DFT results

Ca3C3Se (11-22) in P-6m2; r2SCAN; E_surf: 0.9 J/m^2
Ag2CdSnSe2S2 in Pc; r2SCAN+rVV10; density: 5.39 g cm⁻³; formation energy with respect to competing phases: 16 meV/atom; crystal binding energy relative to isolated atoms: 3.25 eV per atom
intermetallic Sc15Pd4Al5 in R3m, N_{i} center; r2SCAN; binding energy of a single interstitial N atom: 4.34 eV; V(host + one N atom) − V(host): -2.9 Å^3; total magnetic moment of the cell with one extra N atom relative to the pristine cell: -2.13 μ_B
ZnAlCrSe4 (zinc aluminum chromium selenide) in Imma; HSE06; theoretical smallest direct band-gap energy E_g,dir: 1.98 eV; theoretical band gap including spin-orbit coupling: 1.73 eV
intermetallic Fe2TiAl in Fm-3m; r2SCAN; compression modulus: 195 GPa
barringerite (Fe2P), (11-21) surface plane; r2SCAN; E_surf: 1.4 J/m^2
Bi2Nb3S6 (bismuth niobium sulfide) in P6_3/mcm; r2SCAN; density: 5.87 g cm⁻³; formation energy with respect to competing phases: -39 meV/atom; crystal binding energy relative to isolated atoms: 4.84 eV per atom; DOS(E_F): 0.34 per eV per atom
Nd3NS3 in Pnma; an optimally tuned hybrid (remark: 4f levels left out); theoretical E_gap: 2.1 eV
MnFeCoSi in F-43m; r2SCAN; E_f: -0.3 eV per atom
Zr7W2Ge2C8 in P63/mmc; r2SCAN; E_f: -0.7 eV per atom
K3BiO (potassium bismuth oxide) in C2/m; r2SCAN+rVV10; theoretical E_gap: 0.8 eV
Ir4GeSb3 (001) in P2_1/m, slab: large; RPBE; DFT (RPBE) adsorption energy for H*: -0.40 eV; DFT (RPBE) adsorption energy for S*: -0.30 eV; hydrogen adsorption energy minus sulfur adsorption energy calculated with the RPBE functional: -0.10 eV
Mg4Co7Ge (magnesium cobalt germanide) in Amm2, (100) surface plane; r2SCAN; E_surf: 1.6 J/m^2
FeCo2P3 (iron cobalt phosphide) in Pnma; r2SCAN; density: 6.60 g cm⁻³; formation energy with respect to competing phases: -4 meV/atom; crystal binding energy relative to isolated atoms: 4.54 eV per atom; DOS(E_F): 0.25 per eV per atom
PbGa8Ti7O28 in P1; HSE06; cell volume per atom: 13 Å^3/atom
Nb3Si5As in C2; r2SCAN+rVV10; shear modulus: 144 GPa; Young's modulus (Y): 342 GPa